DFT results

harmonic transition-state theory on rev-vdW-DF2 run on elementary step SiH3N(CH3)2* → SiH2N(CH3)2* + H* on CoSi2(111) (Si termination) with 1,4-diisopropyl-1,4-diazabutadiene pre-adsorbed at 0.7 per nm², 1.49 nm² cell, iPr-dad: 1,4-diisopropyl-1,4-diazabutadiene (remark: this method missed its lab check on clean surfaces' barriers; it may split as it lands; the saddle is mainly another motion than the bond's breaking; may be too fast, as any rise to the separated fragments isn't counted) finished: log10 of the forward rate coefficient in s⁻¹ at 200 °C = 7.3, log10 of the forward rate coefficient in s⁻¹ at 300 °C = 8.2, log10 of the forward rate coefficient in s⁻¹ at 400 °C = 8.8